Simulation summary

Calculations on dicobalt hexacarbonyl tert-butylacetylene adsorbed on dried amorphous SiO2, with strained, exposed Si and 1.4 free OH per nm² (coverage 0.69 × 10¹⁴ cm⁻², molecular state) with ωB97M-V//r2SCAN+rVV10 (remark: the same calculation in r2SCAN+rVV10 missed its lab check; one small patch, and a learned potential made the glass; the surface is metastable, as it has a lower form) yield an adsorption energy (negative if bound) of -0.92 eV.